non-crystalline InGaZnO4 formed by cooling at 3 kelvin per picosecond, Zn atom (neighbours O at 1.94, 2.00, 2.04 and 2.14 Å; H at 1.66 Å; nearest metal Ga at 2.80 Å; 1.66 Å from the defect) at interstitial H (charge 0; as H on metal; nearest metals Zn at 1.7 Å, Ga at 2.2 Å, Ga at 2.7 Å, In at 2.9 Å and Zn at 3.2 Å)
functional: LAK on r2SCAN geometries
remark: a learned potential made the glass; this form is never the stable one in HSE06
s-like net spin within the atom's PAW radius: -0.009 electrons
atomic p spin population (PAW sphere): 0.013 electrons
d spin density integrated over the atom's PAW sphere: 0.088 electrons